[r²SCAN] trigonal CoNiRu [No. 156]: average DOS within approximately ±0.4 eV of the Fermi level = 1.184 states/eV per atom, spin polarization P close to the Fermi level = -25.90 %, largest atomic spin magnetic moment = 1.959 μ_B
[LDA] BiSbSeTe2, sheet, two layers, parallel, Te over Bi: calculated VBM–CBM gap = 0.4 eV
[GGA-PBE] LaScO3 [P63/mmc]: theoretical density = 5.036 g/cc, mean NN distance = 2.143 Å, lattice parameter along the a axis = 3.773 Å, lattice constant c = 12.41 Å, mean interatomic distance between lanthanum and its 6 nearest neighbouring atoms = 2.424 Å [observed: LaScO3 (perovskite, Pnma): density 5.786 g/cm³ (from unit-cell volume)]
[GGA-PBE] tetragonal Al2CoCu [No. 123]: volume = 12 Å^3/atom